When a Si dangling bond (backed by two Si and one Ge) with added NH2 near the interface of SiO2 on Si0.5Ge0.5(001) strained to Si (0.8 Å into the Si0.5Ge0.5 from interface 2) is calculated with DFT (r2SCAN) (remark: one site in one model; shallow levels aren't counted; a lower structure may be missing; its depth differs with its charge), the stable charge across the gap of Si0.5Ge0.5 is 0.00 e.